Calculated properties

[rev-vdW-DF2] outward diffusion of O at the Si-terminated C49-TiSi2(021) surface, axes a < c < b, 1.2 O atoms/nm², from its most stable site 2.37 to 4.73 Å deep to that up to 2.37 Å deep (remark: not checked against measurements; the real surface would probably be partly covered by its own adatoms): overall energy barrier without zero-point correction = 0.43 eV, ZPE correction to the activation energy = -0.02 eV, attempt frequency ν0 (T = 300 °C) = 7.2e+12 s⁻¹
[HSE] hafnon (hafnium(IV) silicate), Sb_i migration, path: the lowest for long-range travel along one line, charge -1 (remark: a rival form or path lies close; not checked against measurements): activation volume for migration (positive when the barrier increases with pressure) = 0.7 Å³, strain derivative of the migration barrier for biaxial strain in the (001) plane (tensile positive) = -152 meV/%, strain derivative of the migration barrier for uniaxial stress along [100] (tensile strain positive) = -72 meV/%
[PBEsol on rescaled r2SCAN geometries] Mo (space group Im-3m), Ru-Ru pair (Ru on Mo's site), 108-site supercell, 2.92 Å apart, on lattice sites 2.73 Å apart, sharing no host neighbours (remark: the same calculation in r2SCAN missed its lab check on indium's pairs in Cu and Ag): binding energy Eb (positive values indicate an attractive interaction) = 0.102 eV
[binary-encounter-Bethe (BEB) theory on G0W0 levels//ωB97X-D3(BJ)] gaseous SiOBr, name: bromooxosilicon (remark: this method missed its lab check): σ_max (total electron-impact ionization) = 8.57 Å²
[HSE06-D3(BJ)//r2SCAN+rVV10 with a CCSD(T) cluster correction] α-cristobalite SiO2(101) surface with 4.9 single silanol groups/nm², reaction Ge-O-H* + TiCl4 → Ge-O-TiCl3* + HCl (next cycle's ligand exchange; following O-H* + GeCl4 → O-GeCl3* + HCl and then O-GeCl3* + H2O → O-GeCl2(OH)* + HCl and then O-GeCl2(OH)* + H2O → O-GeCl(OH)2* + HCl and then O-GeCl(OH)2* + H2O → O-Ge(OH)3* + HCl; the grafted Ge is bonded to one O of the surface), simulation cell of area 1.63 nm² (remark: r2SCAN+rVV10 missed its lab check on barriers): reaction barrier with respect to the adsorbed initial state = 0.87 eV, ΔE‡ relative to separated reactants = 0.01 eV, transition-state energy relative to the adsorbed products = 0.94 eV, overall energy barrier including desorption (largest rise from any state to a subsequent one) = 0.87 eV
[PBEsol ΔSCF on r2SCAN+rVV10 geometries] Ru(0001) (clean surface), C atom (bonded to 2 H, C and P) of intact adsorbed BuPO3H2, adsorbate coverage of 0.63 per nm² (remark: not checked against measurements): core-level C 1s binding-energy shift (relative to C bonded to 2 H, C and P in gaseous BuPO3H2, after adding the adsorbate-free surface's work function) = -0.81 eV
[DD-r2SCAN] rhombohedral LaAlO3 (space group R-3c), vacancy of Al, net spin 1 μB at charge 0 and 0 μB at charge -1 (remark: the same atoms are lower as another defect; one charge is never the lowest (negative U); such values missed their lab check): FWHM at 0 K of the luminescence from electron capture by a centre of charge 0 = 0.52 eV
[HSE06-D3(BJ)//r2SCAN+rVV10] bulk crystalline CuCl (space group F-43m), etch reaction CuCl(s) + Hhfac(g) → Cu(hfac)(g) + HCl(g) (remark: only r2SCAN+rVV10 has a lab check's verdict): total reaction energy per atom removed = 2.66 eV
[harmonic transition-state theory on RPBE//rev-vdW-DF2] reaction Ru(acac)2(CO)2* → Ru(acac)2(CO)* + CO* on Al-terminated RuAl(100) precovered with 14.9 Al per nm², 1.61 nm² cell, acac: acetylacetonate (remark: the layer is metastable; may be too fast, as any rise to the separated fragments isn't counted): reactive sticking coefficient at 300 °C (log10) = -18.8
[ωB97M-V//ωB97X-D3(BJ)] gas-phase dissociation SnMe(NMe2)2⁺ → SnMe(NMe2) + NMe2⁺ (rearranged) (remark: not checked against measurements): dissociation energy (T = 0 K) = 0.71 eV
[LAK on r2SCAN geometries] glassy Ga2O3, O atom (bonded to 3 Ga; 3.74 Å from the defect) at an O vacancy with one H 3.0 Å away (charge -1; as H on metal; the missing O was bonded to 3 Ga; the metals nearest to the vacant site are Ga at 1.5 Å, Ga at 1.8 Å, Ga at 2.3 Å, Ga at 3.2 Å and Ga at 3.5 Å) (remark: such values missed their lab check; a learned potential made the glass; metals trap two of the electrons): oxygen-17 quadrupolar coupling C_Q = 4.86 MHz
[rev-vdW-DF2//r2SCAN+rVV10] H2 adsorbed on Si(111), with one Cl on each top Si atom, coverage 0.87 per nm², intact (remark: not checked against measurements): adsorption energy (negative if bound) = -0.04 eV